Cs6H4IBr (C2/m) was studied in r²SCAN+rVV10, where its ΔE_mix vs. P-3m1 Cs3H2Br and P-3m1 Cs3H2I equals 2.338 meV atom⁻¹.